Computed values

When orthorhombic CoNiB$_2$ in Amm2 is calculated with PBE, the lattice constant a is 2.989 Å, the lattice constant b is 2.922 Å and the lattice constant c is 7.270 Å.
We ran BLYP on a Pb dopant on a Ca site in orthorhombic Ca$_2$BiNbO$_6$ in Amm2 (on 1 of 8 sublattice sites) (remark: doubtful: it includes the strain energy of another functional's geometry) and found that its substitution energy is 4.16 eV.
We ran HSE06@PBE on a (11-20)-oriented trigonal SrMg$_2$Bi$_2$ surface in P-3m1 (4.8 Å slab) and found that its ionization potential is 4.73 eV.
When a Br dopant on a Se site in cubic PdSe$_2$ in Pa-3 (on 1 of 16 sublattice sites) is calculated with r2SCAN, the density of states within about 0.4 eV of the Fermi level is 0.541 states/eV per atom.
We ran PBEsol on HfZr7C5N3 in Cm and found that its volume is 12.3 Å³/atom.
When a (1 0 0)-oriented monoclinic Ag$_2$In$_5$ surface in C2/m (10.0 Å slab) is calculated with r2SCAN (remark: doubtful: the cells may differ in a second way, such as a distortion that only some of them made, so their differences needn't come from the stated change), the density of states within about 0.2 eV of the Fermi level is 0.419 states/eV per atom.
We ran r2SCAN+rVV10 on a 2D form of monoclinic GeP in C2/m (3L) and found that its electron affinity is 4.25 eV.
When a (1 1 0)-oriented tetragonal AgInSe$_2$ surface (8.8 Å slab) is calculated with PBE, the electron affinity is 4.60 eV.